Computed values

crystal & space group & theory & result \\
\hline
GaZnAsS & #160 & r²SCAN with spin–orbit coupling & valence spin splitting 0.00 meV; conduction spin splitting 0.00 meV \\
PdZnTeO$_6$ & #163 & r²SCAN with spin–orbit coupling & valence spin splitting 0.00 meV; valence spin splitting coefficient α 0.00 eV Å; conduction spin splitting 0.00 meV; conduction spin splitting coefficient α 0.00 eV Å \\
Zn$_2$SrBaO$_2$Te$_2$ & #156 & r²SCAN with spin–orbit coupling & valence spin splitting 0.00 meV; conduction spin splitting 5 meV; conduction spin splitting coefficient α 0.30 eV Å \\
BiCaRbI$_6$ & #149 & r²SCAN with spin–orbit coupling & valence spin splitting 97 meV; conduction spin splitting 260 meV \\
CoAsS & #198 & r²SCAN with spin–orbit coupling & valence spin splitting 46 meV; conduction spin splitting 7 meV \\
CeLi$_8$O$_6$ & #148 & r²SCAN with spin–orbit coupling & valence spin splitting 0.00 meV; valence spin splitting coefficient α 0.00 eV Å; conduction spin splitting 0.00 meV; conduction spin splitting coefficient α 0.00 eV Å \\
PtLa$_2$SrO$_6$ & #14 & r²SCAN with spin–orbit coupling & valence spin splitting 0.00 meV; valence spin splitting coefficient α 0.00 eV Å; conduction spin splitting 0.00 meV; conduction spin splitting coefficient α 0.00 eV Å \\
C₆H₁₆F₂N₂O₆SU & P-1 & r²SCAN with spin–orbit coupling & valence spin splitting 0.00 meV; valence spin splitting coefficient α 0.00 eV Å; conduction spin splitting 0.00 meV; conduction spin splitting coefficient α 0.00 eV Å \\
Rb$_2$B$_{12}$H$_{12}$ & #202 & r²SCAN with spin–orbit coupling & valence spin splitting 0.00 meV; valence spin splitting coefficient α 0.00 eV Å; conduction spin splitting 0.00 meV; conduction spin splitting coefficient α 0.00 eV Å \\
BeCs$_2$Se$_2$ & #65 & r²SCAN with spin–orbit coupling & valence spin splitting 0.00 meV; valence spin splitting coefficient α 0.00 eV Å; conduction spin splitting 0.00 meV; conduction spin splitting coefficient α 0.00 eV Å \\
La$_2$Se$_3$ & #164 & r²SCAN with spin–orbit coupling & valence spin splitting 0.00 meV; valence spin splitting coefficient α 0.00 eV Å; conduction spin splitting 0.00 meV; conduction spin splitting coefficient α 0.00 eV Å \\
La$_4$N$_2$Se$_3$ & #12 & r²SCAN with spin–orbit coupling & valence spin splitting 0.00 meV; valence spin splitting coefficient α 0.00 eV Å; conduction spin splitting 0.00 meV; conduction spin splitting coefficient α 0.00 eV Å \\
CdCs$_2$Br$_3$Cl & #71 & r²SCAN with spin–orbit coupling & valence spin splitting 0.00 meV; valence spin splitting coefficient α 0.00 eV Å; conduction spin splitting 0.00 meV; conduction spin splitting coefficient α 0.00 eV Å \\
C$_{18}$H$_{14}$O$_4$ & #2 & r²SCAN with spin–orbit coupling & valence spin splitting 0.00 meV; valence spin splitting coefficient α 0.00 eV Å; conduction spin splitting 0.00 meV; conduction spin splitting coefficient α 0.00 eV Å \\
C$_4$H$_{10}$AuO$_2$PSe$_2$ & #45 & r²SCAN with spin–orbit coupling & valence spin splitting 1 meV; conduction spin splitting 4 meV \\
GaLiNa$_2$I$_4$ & #10 & r²SCAN with spin–orbit coupling & valence spin splitting 0.00 meV; valence spin splitting coefficient α 0.00 eV Å; conduction spin splitting 0.00 meV; conduction spin splitting coefficient α 0.00 eV Å \\
C16H15ClN2OS & P-1 & r²SCAN with spin–orbit coupling & valence spin splitting 0.00 meV; valence spin splitting coefficient α 0.00 eV Å; conduction spin splitting 0.00 meV; conduction spin splitting coefficient α 0.00 eV Å \\
FrHS$_3$ & #4 & r²SCAN with spin–orbit coupling & valence spin splitting 7 meV; valence spin splitting coefficient α 0.08 eV Å; conduction spin splitting 9 meV; conduction spin splitting coefficient α 0.16 eV Å \\
ZnAs$_2$F$_{12}$ & #2 & r²SCAN with spin–orbit coupling & valence spin splitting 0.00 meV; valence spin splitting coefficient α 0.00 eV Å; conduction spin splitting 0.00 meV; conduction spin splitting coefficient α 0.00 eV Å \\
Zn$_2$BiKCl$_8$ & #148 & r²SCAN with spin–orbit coupling & valence spin splitting 0.00 meV; valence spin splitting coefficient α 0.00 eV Å; conduction spin splitting 0.00 meV; conduction spin splitting coefficient α 0.00 eV Å \\
C$_{10}$H$_9$BrO$_3$ & #4 & r²SCAN with spin–orbit coupling & valence spin splitting 0.00 meV; conduction spin splitting 0.00 meV \\
Ta$_2$GaF$_{11}$ & #72 & r²SCAN with spin–orbit coupling & valence spin splitting 0.00 meV; valence spin splitting coefficient α 0.00 eV Å; conduction spin splitting 0.00 meV; conduction spin splitting coefficient α 0.00 eV Å \\
Sr2InSbS5 & Cmc21 & r²SCAN with spin–orbit coupling & valence spin splitting 2 meV; conduction spin splitting 6 meV \\
CaK$_2$H$_3$F & #71 & r²SCAN with spin–orbit coupling & valence spin splitting 0.00 meV; valence spin splitting coefficient α 0.00 eV Å; conduction spin splitting 0.00 meV; conduction spin splitting coefficient α 0.00 eV Å \\
Ba$_2$Be$_2$O$_7$B$_2$ & #188 & r²SCAN with spin–orbit coupling & valence spin splitting 64 meV; conduction spin splitting 0.00 meV \\
Rb4US5 & I4 & r²SCAN with spin–orbit coupling & valence spin splitting 0.00 meV; conduction spin splitting 9 meV \\
TiOCl$_3$ & #4 & r²SCAN with spin–orbit coupling & valence spin splitting 7 meV; conduction spin splitting 0.00 meV \\
GaCdAgF$_6$ & #163 & r²SCAN with spin–orbit coupling & valence spin splitting 0.00 meV; valence spin splitting coefficient α 0.00 eV Å; conduction spin splitting 0.00 meV; conduction spin splitting coefficient α 0.00 eV Å \\
FePS & #14 & r²SCAN with spin–orbit coupling & valence spin splitting 0.00 meV; valence spin splitting coefficient α 0.00 eV Å; conduction spin splitting 0.00 meV; conduction spin splitting coefficient α 0.00 eV Å \\
C$_{30}$H$_{22}$ & #2 & r²SCAN with spin–orbit coupling & valence spin splitting 0.00 meV; valence spin splitting coefficient α 0.00 eV Å; conduction spin splitting 0.00 meV; conduction spin splitting coefficient α 0.00 eV Å \\
C$_4$H$_{24}$B$_2$MgN$_4$ & #18 & r²SCAN with spin–orbit coupling & valence spin splitting 0.00 meV; conduction spin splitting 0.00 meV \\
C$_4$H$_8$N$_2$O$_2$S & #2 & r²SCAN with spin–orbit coupling & valence spin splitting 0.00 meV; valence spin splitting coefficient α 0.00 eV Å; conduction spin splitting 0.00 meV; conduction spin splitting coefficient α 0.00 eV Å \\